P-4m2 phase of GaAlAs₂ with selenium substituted for 3.12% of its arsenic atoms (6.8×10²⁰ dopants per cm³), ordered alloy, periodic array of neutral dopants, at the undoped r2SCAN lattice, no spin-orbit coupling by TASK on r2SCAN geometries (remark: the same calculation in HSE06 missed its lab check) -> free-carrier optical mass for light polarised along c (rigid-band host, equal electron concentration) 0.379 m₀, m*_opt ⊥ c (undoped host, rigid bands, same n) 0.320 m₀